bare Ir(111), Ir atom (bonded to 5 C, and to 3 Ir of the surface) of intact adsorbed (1,5-cyclooctadiene)(ethylcyclopentadienyl)iridium, coverage 0.63 per nm² / r2SCAN on r2SCAN+rVV10 geometries (remark: partly dissociated, with a bond stretched by over 18%) / ground-state Bader charge of Ir 0.41 e / Bader charge of Ir with the core hole (hole charge included) 0.20 e / number of electrons gained by the adsorbate on core-hole formation from Bader analysis, which overestimates the charge transfer 1.03